Q: What does r2SCAN give for an In atom (neighbours O at 2.08, 2.09, 2.16 and 2.16 Å; H at 1.87 Å; nearest metal Ga at 3.17 Å; 1.87 Å from the defect) at an O vacancy holding one H (charge +1; as H on metal; the missing O was bonded to 2 In and 1 Ga; nearest metals In at 2.0 Å, Ga at 2.0 Å, In at 2.1 Å, Ga at 3.0 Å and In at 3.5 Å) in amorphous InGaZnO4 of low density (5.24 g/cm³) (remark: not checked against measurements; a learned potential made the glass; without the cell's charged background, about 0.2 eV higher per unit of positive charge; with the core hole its sign may differ)?
A: The In 1s binding energy shift without final-state effects, relative to the In average in the defect-free film is 0.29 eV and the initial-state ΔBE(In 1s) vs. the same atom without the defect is 0.16 eV.

Q: What does r2SCAN give for an In atom (bonded to 5 O; 3.52 Å from the defect) at an O vacancy (charge +2; the missing O was bonded to 3 In; nearest metals In at 2.6 Å, In at 2.6 Å, In at 2.7 Å, In at 3.1 Å and In at 3.5 Å) in amorphous 3:1:1 indium-gallium-zinc oxide (remark: not checked against measurements; a learned potential made the glass; without the cell's charged background, about 0.2 eV higher per unit of positive charge; with the core hole its sign may differ)?
A: The In 1s binding energy shift without final-state effects, relative to the In average in the defect-free film is 0.39 eV and the initial-state ΔBE(In 1s) vs. the same atom without the defect is 0.15 eV.

Task: estimate the r2SCAN result for an In atom (bonded to 5 O; 2.68 Å from the defect) at interstitial H (charge -1; as H on metal; nearest metals In at 1.9 Å, In at 1.9 Å, In at 2.7 Å, In at 2.7 Å and In at 3.4 Å) in In₂O₃ in the amorphous phase (remark: not checked against measurements; a learned potential made the glass; usually not the lowest form at this charge; includes a lasting rearrangement of the glass; without the cell's charged background, about 0.2 eV higher per unit of positive charge; with the core hole its sign may differ).
Answer: In 1s binding energy shift without final-state effects, relative to the In average in the defect-free film 0.10 eV and initial-state ΔBE(In 1s) vs. the same atom without the defect 0.04 eV

Task: estimate the r2SCAN result for an In atom (bonded to 6 O; 3.02 Å from the defect) at interstitial H (charge -1; as H on metal; nearest metals Ga at 1.9 Å, In at 2.0 Å, Zn at 2.5 Å, In at 3.0 Å and In at 3.1 Å) in amorphous 2:1:1 indium-gallium-zinc oxide (remark: not checked against measurements; a learned potential made the glass; usually not the lowest form at this charge; without the cell's charged background, about 0.2 eV higher per unit of positive charge; with the core hole its sign may differ).
Answer: In 1s binding energy shift without final-state effects, relative to the In average in the defect-free film -0.38 eV and initial-state ΔBE(In 1s) vs. the same atom without the defect -0.02 eV